| Formula | Case | Method | Remark | Assigned motion's contribution to the vibrational band [%] |
|---|---|---|---|---|
| clean silicon (100) surface with p(2×2) dimer buckling | band of the rock of CH2 bonded to C and N (mixed with the rock of CH3 bonded to C; 4 modes per cell) at the reacting site after the step Hf(NEtMe)4 → Hf(NEtMe)3* + NEtMe*, 1.2 nm² cell | r2SCAN+rVV10 | the product may have lower forms | 47 |
| amorphous SiO₂ with 4.1 OH/nm² | band of the Si-O stretch of OH bonded to Si (mixed with the motion of the slab's own bonds; the lower in wavenumber of 2 such; one mode per cell) at the reacting site before the step O-H* + Si(nPr)Cl3 → O-Si(nPr)Cl2* + HCl, 1.5 nm² cell | r2SCAN+rVV10 | one small patch, and a learned potential made the glass; less sure, as it couples to atoms that were held | 60 |